Computed values

Pt2TiS5Se (#156), +2% isotropic strain within the (0001) plane by r2SCAN+D3(BJ) → lattice constant a 3.597 Å, lattice constant c 15.76 Å, density 6.371 g/cm³, mean distance to the nearest neighbour 2.427 Å, shortest distance from Ti to its first shell of neighbours 2.439 Å, longest distance from Ti to its first shell of neighbours 2.584 Å
SiBr4 (#217) by r2SCAN+D3(BJ) → calculated smallest direct gap 4.583 eV
CdPbSe2 (#123), lattice parameters set to PbHgSe2 values by TASK → calculated band gap 0.00 eV
AlZn2Zr5 (#139) by HSE06 → elastic constant C33 112.7 GPa, elastic constant C44 74.02 GPa, Poisson's ratio (Hill average) 0.331, longitudinal speed of sound in a polycrystal 4.865 km/s, transverse speed of sound in a polycrystal 2.443 km/s, elastic Debye temperature 301.7 K
Hg3MgSe2Te2 (#156) by PET-OMat-S (machine-learned potential) → lowest optical phonon at the zone centre (negative if imaginary) 19.04 cm⁻¹
La2MgCaO5 (#71) by rSCAN → energy of formation -3.26 eV/atom
NiCo2Mo3Si3 (#156) by r²SCAN → volume 14.1 Å³/atom
In3AuCu (#10) by PBEsol → density of states within about 0.2 eV of the Fermi level 0.377 states/eV per atom
TiTaBa2O6 (#123) by MS-PBEl → volume 13.5 Å³/atom
Al4CuZnO8 (#216), at 2 GPa by PBEsol → density of states within about 0.4 eV of the Fermi level 0.244 states/eV per atom, spin polarisation near the Fermi level -77.94 %, largest spin moment on one atom 0.606 μB
V6PdPtSi4 (#6), under uniaxial strain of -1% in the [010] direction by HSE12s → density of states within about 0.4 eV of the Fermi level 0.427 states/eV per atom
Ta3SBr7 (Cm) by HSE06+D3(BJ) → onset of strong absorption (10 per μm) 1.728 eV, reflectance at 589 nm 14.41 %, refractive index at 589 nm 2.203, extinction coefficient at 589 nm 0.191, refractive index at 193 nm 2.405, extinction coefficient at 193 nm 0.837